## 4H-SiC, Hᵢ, 4H polytype, charge -1, no free-carrier scattering, 1e20 defects/cm³
PBEsol (partly with r2SCAN force constants) + T-matrix and Boltzmann transport results
remark: the same calculation in r2SCAN missed its lab check on dopants that give free carriers; the defect's scattering is probably a little low
mean phonon-defect scattering rate at 2 THz (force-constant perturbation only): 0.13 ns⁻¹
mean phonon-defect scattering rate at 3 THz (force-constant perturbation only): 0.71 ns⁻¹
mean phonon-defect scattering rate at 4 THz (force-constant perturbation only): 2.7 ns⁻¹
mean phonon-defect scattering rate at 6 THz (force-constant perturbation only): 47 ns⁻¹
mean phonon-defect scattering rate at 8 THz (force-constant perturbation only): 110 ns⁻¹
mean phonon-defect scattering rate at 12 THz (force-constant perturbation only): 31 ns⁻¹

## B3 AlP, Si_P
HSE06 results
remark: not checked against measurements
E(+1/0) - E_VBM: 0.22 eV
E_CBM - E(+1/0): 2.07 eV
E(0/-1) - E_VBM: 0.74 eV
E_CBM - E(0/-1): 1.54 eV